With HSE06 ΔSCF on r²SCAN+rVV10 geometries, we obtain for a surface Si atom (bonded to H and 2 Si, and to O of the adsorbate; 0.2 Å above the adsorbate-free surface's top heavy atom) beside reacted N2O (split into N2 (with no bond to the surface) and O (on Si)) on Si(111) surface with each outermost Si atom capped by one H atom (adsorbed at an areal density of 0.87/nm²) (remark: other products may be lower) a Si 2p3/2 binding energy (referenced to the vacuum level of the adsorbate-free surface, calibrated to one measured line) of 104.88 eV and a Si 2p3/2 binding energy shift relative to the substrate peak of 0.82 eV.
Calculations on a surface Si atom (bonded to 4 O, and to O of the adsorbate; 1.5 Å below the adsorbate-free surface's top heavy atom) beside intact adsorbed MeCHO on dried non-crystalline SiO2 with strained, surface-exposed Si and free OH at an areal density of 1.4 nm⁻² (adsorbed at an areal density of 0.69/nm²) with HSE06 ΔSCF on r²SCAN+rVV10 geometries (remark: its lab check passed, but had no case like this; one small patch, and a learned potential made the glass; the surface is metastable, as it has a lower form; at best metastable, as a reacted form is lower) yield a Si 2p3/2 binding energy (referenced to the vacuum level of the adsorbate-free surface, calibrated to one measured line) of 109.66 eV and a Si 2p3/2 binding energy shift relative to the substrate peak of 0.81 eV.
With PBEsol ΔSCF on r²SCAN+rVV10 geometries, we obtain for a surface Si atom (bonded to 4 Ni and Si, and to Mo of the adsorbate; 0.2 Å above the adsorbate-free surface's top heavy atom) beside reacted MoOCl4 (split into Cl3MoO (on Ni and Si) and Cl (on Si)) on bare Pnma-NiSi(010) (shortest cell edge along b) (adsorbed at an areal density of 0.89/nm²) (remark: its lab check passed, but had no case like this; the thin slab distorts; the surface is metastable, as it has a lower form; other products may be lower) a binding energy of the Si 2p3/2 photoemission line (zero at the Fermi level, calibrated using one measured line) of 99.02 eV and a Si 2p3/2 binding energy shift relative to the substrate peak of -0.75 eV.
With PBEsol ΔSCF on r²SCAN+rVV10 geometries, we obtain for a Si atom (in C3H9Si; bonded to 3 C, and to O of the surface) of the adsorbed product of the step SiMe3(NMe2) → SiMe3* + NMe2* on 0.25 ML O(hcp)/Ru(0001)-(2×2) (adsorbed at an areal density of 0.99/nm²) (remark: its lab check passed, but had no case like this; the product may have lower forms) a binding energy of the Si 2p3/2 photoemission line (zero at the Fermi level, calibrated using one measured line) of 100.67 eV.
With r²SCAN ΔSCF on r²SCAN+rVV10 geometries, we obtain for a surface Si atom (bonded to 3 Ge, and to Hf of the adsorbate; level with the adsorbate-free surface's top heavy atom) beside the adsorbed product of the step Si-H* + HfCl4 → Si-HfCl3* + HCl on Si0.5Ge0.5(100)-(2×1):H with one H per dimer atom (adsorbed at an areal density of 0.82/nm²) (remark: its lab check passed, but had no case like this; one random arrangement of the alloy; the product may have lower forms) a Si 2p3/2 binding energy (referenced to the vacuum level of the adsorbate-free surface, calibrated to one measured line) of 103.66 eV, a Si 2p3/2 binding energy shift relative to the substrate peak of -0.30 eV, a Si 2p3/2 XPS shift due to initial-state effects, measured from the substrate's own peak of -0.33 eV and a relaxation contribution to the Si 2p3/2 chemical shift with respect to the substrate peak of 0.03 eV.
Calculations on a Si atom (bonded to 2 H, and to Co and Si of the surface) of intact adsorbed SiH2 on clean Si-Co-Si trilayer-terminated CoSi2(111) (adsorbed at an areal density of 0.91/nm²) with r²SCAN ΔSCF on r²SCAN+rVV10 geometries (remark: its lab check passed, but had no case like this) yield a binding energy of the Si 2p3/2 photoemission line (zero at the Fermi level, calibrated using one measured line) of 99.24 eV, a Si 2p3/2 binding energy shift relative to the substrate peak of -0.15 eV, a Si 2p3/2 XPS shift due to initial-state effects, measured from the substrate's own peak of -0.28 eV and a relaxation contribution to the Si 2p3/2 chemical shift with respect to the substrate peak of 0.13 eV.
Calculations on a surface Si atom (bonded to 3 N, and to O of the adsorbate; 0.2 Å below the adsorbate-free surface's top heavy atom; one of 2 alike) beside reacted acetylacetone (enol) (split into C5H7O2 (on N and Si) and H (on N)) on bare (0001) face of beta-Si3N4 (adsorbed at an areal density of 0.67/nm²) with HSE06 ΔSCF on r²SCAN+rVV10 geometries (remark: its lab check passed, but had no case like this; the surface is metastable, as it has a lower form; other products may be lower) yield a Si 2p3/2 binding energy (referenced to the vacuum level of the adsorbate-free surface, calibrated to one measured line) of 107.53 eV and a Si 2p3/2 binding energy shift relative to the substrate peak of 0.72 eV.